First-principles data

| compound | space group | system | functional | remark | result |
|---|---|---|---|---|---|
| a Ge dangling bond (backed by two Ge and one O) with Sb in place of the Ge near the interface of Al2O3 on Ge(001) | - | 0.8 Å into the Ge from interface 1, the upper (001) face of Ge against Al2O3 | TASK | one site in one model; shallow levels aren't counted | stable charge with the Fermi level at the VBM of Ge 0.00 e; stable charge with the Fermi level at the CBM of Ge -2 e |
| clean Ru(0001) | - | band of the antisymmetric C-H stretch of CH3 bonded to N (10 modes per cell) at the reacting site after the step Ti(NMe2)4 → Ti(NMe2)3* + NMe2*, 1.0 nm² cell | r2SCAN+rVV10 | such values missed their lab check in r2SCAN+rVV10; the product may have lower forms | harmonic wavenumber (intensity-weighted mean) 2978 cm-1; anharmonic wavenumber (Morse estimate) 2841 cm-1; harmonic wavenumber with D in place of H 2206 cm-1 |
| magnesium monoxide (MgO) | #225 | Ga_Mg–v_Mg pair, charge +1, spin 1, about C2v symmetry, nucleus: Ga with 6 O at 1.97 to 2.10 Å, part of the defect, 3.57 Å from the atom with the most spin | DD-PBE0 on HSE06 geometries | - | quadrupole coupling eQVzz/h of ⁶⁹Ga -7.10 MHz; net spin on the atom (in its Voronoi cell) -0.001 electrons |
| wurtzite gallium mononitride | - | Nb_Ga, charge +1, spin 1/2, about C1 symmetry, nucleus: Nb with 4 N at 1.98 to 2.05 Å, part of the defect and with the most spin | DD-PBE0 on HSE06 geometries | - | net spin on the atom (in its Voronoi cell) 0.741 electrons |
| clean Ir(111) | - | ordered monolayer of the alcohol C12H26O (R-OH → RO* + ½ H2, R = dodecyl), 5.24 molecules per nm², 1 per cell | BEEF-vdW on rev-vdW-DF2 geometries | not checked against measurements; a thicker slab probably binds a little more strongly | reaction energy per molecule (from the uncoated surface and the gas, negative if favourable) -0.64 eV |
| Sr5Ti4O13 in the Ruddlesden-Popper structure with lanthanum on strontium sites and scandium on titanium sites (1 La and 1 Sc in 2 formula units) | - | lowest arrangement found, stress-free, space group P1, the ideal Ruddlesden-Popper cell's axes a ≤ b | PBEsol on r2SCAN+rVV10 geometries | not checked against measurements | mean Born effective charge of Ti along a 6.88 e; mean Born effective charge of Ti along b 6.83 e; mean Born effective charge of Ti along c 6.04 e; mean Born effective charge of Sc along a 4.56 e; mean Born effective charge of Sc along b 5.03 e; mean Born effective charge of Sc along c 4.68 e |
| α-cristobalite SiO2(101) with 4.9 single silanols per nm² | - | band of the bend of OH bonded to Si (mixed with the Si-O stretch of OH bonded to Si; motion of the slab's own bonds; one mode per cell) at the reacting site before the step O-H* + Hf(MeCp)2Me(OMe) → O-Hf(MeCp)2Me* + MeOH, 1.6 nm² cell | PBEsol | not checked against measurements | infrared intensity (per cell, field normal to the surface) 19 km/mol |
| monoclinic zirconium(IV) oxide | - | Ir_Zr, charge -2, spin 1/2, about C1 symmetry, nucleus: Zr with 7 O at 2.05 to 2.22 Å, 3.58 Å from the atom with the most spin | r2SCAN on HSE06 geometries | this charge is never the stable one | net spin on the atom (in its Voronoi cell) 0.002 electrons |